Formula	Space group	Case	Functional	Remark	Static dielectric constant	observed
SrClBr	P4/nmm	-	PBEsol	-	8.2	-
Na<sub>2</sub>PdO<sub>3</sub>	C2/m, monoclinic	-	r2SCAN	-	10.4	-
MgCd<sub>2</sub>HgS<sub>4</sub>	I-42m, tetragonal	+0.5% (001) biaxial strain	r2SCAN	-	10.3	-
NaLi<sub>2</sub>SbBr<sub>6</sub>	R-3, rhombohedral	-	PBEsol	-	11.2	-
MgZrIrIn	F-43m, cubic	-	r2SCAN	-	35.6	-
Zn<sub>3</sub>InGaO<sub>6</sub>	R3m, rhombohedral	-	PBEsol	doubtful	11.2	-
Li<sub>2</sub>MgGeTe<sub>4</sub>	I-4, tetragonal	+2% biaxial strain parallel to (001), zero out-of-plane strain	r2SCAN	-	8.5	-
Fr<sub>3</sub>ScF<sub>6</sub>	I4/m, tetragonal	-	PBEsol	-	11.1	-
pyrite-type SiN<sub>2</sub>	-	uniaxial [110] strain of +1.5%	r2SCAN	-	10.9	-
YAlF<sub>6</sub>	Fm-3m, cubic	-	r2SCAN+D3(BJ)	-	5.1	-
Y<sub>2</sub>S<sub>3</sub>	C2/c, monoclinic	-	PBEsol	-	16.8	-
KIrSe2	P-3m1	-	GAM	doubtful	11.9	-
InAl<sub>4</sub>Sb<sub>5</sub>	I-4m2, tetragonal	-	PBEsol	doubtful	14.3	-
KNaYScS<sub>4</sub>	P2/m, monoclinic	-	r2SCAN+D3(BJ)	-	15.3	-
ZnTa<sub>2</sub>O<sub>6</sub>	Imm2, orthorhombic	-	PBEsol	-	74.2	ZnTa2O6 (Pbcn): static permittivity 37.6 (ceramic, microwave frequency)
BaCa<sub>3</sub>S<sub>4</sub>	Cmmm, orthorhombic	+1.5% shear, axes [001] and [100]	r2SCAN	-	13.0	-
Cs<sub>2</sub>AgCl<sub>7</sub>	I4/mmm, tetragonal	-	r2SCAN+D4	doubtful	11.1	-
K<sub>2</sub>Ag<sub>2</sub>TiS<sub>4</sub>	C222, orthorhombic	-	r2SCAN	-	12.1	-
RbCN	Pmmn, orthorhombic	-	PBEsol	-	4.9	-
delafossite AgAlO<sub>2</sub>	R-3m, rhombohedral	+3% shear, axes [0001] and [11-20]	r2SCAN	-	10.0	-
LaTlSTe	R3m, rhombohedral	-	r2SCAN	-	19.3	-
RbHgInF<sub>6</sub>	P312, trigonal	in the unit cell of RbHgScF<sub>6</sub>	r2SCAN	-	6.5	-
GaAl<sub>3</sub>Sb<sub>4</sub>	Pmm2, orthorhombic	-	r2SCAN	-	12.6	-
BaMgPH	P6<sub>3</sub>mc, hexagonal	-3% (0001) biaxial strain	PBEsol	-	13.0	-
MgS	R3m	-	r2SCAN	-	6.3	MgS (rock salt, Fm-3m): static permittivity 11
Mg<sub>2</sub>Ge<sub>2</sub>PN<sub>3</sub>	C2, monoclinic	-	PBEsol	-	11.7	-
Rb<sub>2</sub>HfBr<sub>4</sub>I<sub>2</sub>	C2/m, monoclinic	+2.4% axial strain along [010] at fixed cross-section	PBEsol	-	8.6	-
Na<sub>3</sub>Br<sub>2</sub>Cl	Cmcm, orthorhombic	-	PBEsol	-	6.6	-
Cs<sub>2</sub>Sn<sub>2</sub>O<sub>3</sub>	R-3m, rhombohedral	-	PBEsol	doubtful	10.7	-
Be3HgTe4	P-43m	-3% biaxial strain in the (110) plane	LDA	doubtful	11.3	-
4H-ZnS	P6<sub>3</sub>mc, hexagonal	+4.5% shear, axes [1-100] and [11-20]	PBEsol	-	9.0	unstrained ZnS (sphalerite, F-43m): static permittivity 8.3 (at 10^12 Hz)
BaLa<sub>2</sub>HfO<sub>6</sub>	R3, rhombohedral	-	r2SCAN+D3(BJ)	-	18.8	-